First-principles data

Ba2Lu2O5 (C2/m, #12); PBEsol; lowest photon energy hν with α ≥ 10 μm⁻¹ 4.217 eV; reflectance R at λ = 589 nm 13.64 %; index of refraction n for 589 nm light 2.171; 589 nm extinction coefficient 0.000; index of refraction n for 193 nm light 2.329; 193 nm extinction coefficient 1.121
ordered Sc0.75In0.25N (C2/c, #15), +3% equibiaxial strain in (001); HSE06; calculated energy band gap 1.95 eV
Sr2Au6Sn (Fm-3m, #225); HSE06; DOS near E_F (about ±0.2 eV) 0.330 states/eV per atom
NpMn2 (Fd-3m, #227); SOGGA11; DOS near E_F (about ±0.2 eV) 2.803 states/eV per atom; spin polarization near the Fermi level -3.43 %; highest spin magnetic moment among all atomic sites 0.542 μ_B; vs experiment: NpMn2 (cubic Laves phase (MgCu2 type), Fd-3m): ordered moment 0.3 μB (for Np, neutron diffraction or Mössbauer)
CoZrO3 (R-3, #148); rMS-RPBEl; calculated energy band gap 1.52 eV
Hf4CoNi3Si4 (Pmm2, #25), cell parameters taken from V4CoNi3Si4; vdW-DF2; calculated energy band gap 0.00 eV
Ru2Ir3Ag3 (Pmm2, #25); PBEsol; atomic volume 14.7 Å^3/atom
C20H17ClN2O4 (P1, #1), at p = 4 GPa; GW (G₀W₀@r²SCAN); calculated energy band gap 5.22 eV